{"formula": "trigonal CaMg2Bi2", "sg": "P-3m1", "xc": "HSE06+SOC", "300 K thermoelectric power (TEP) without doping [μV K⁻¹]": 16, "600 K thermoelectric power (TEP) without doping [μV K⁻¹]": -75, "900 K thermoelectric power (TEP) without doping [μV K⁻¹]": -80}